Crystal	Symmetry	Theory	Result
Zr5Ge3B	P63/mcm, No. 193	PBEsol, quasi-harmonic to first order	thermal expansion along a at 300 K by PBEsol 6.5 10⁻⁶/K; thermal expansion along b at 300 K by PBEsol 6.5 10⁻⁶/K; thermal expansion along c at 300 K by PBEsol 9.5 10⁻⁶/K
CsNa2Bi	Pmmn	r2SCAN+rVV10	density 4.04 g/cm³; energy above competing phases 3 meV/atom; cohesive energy 1.91 eV/atom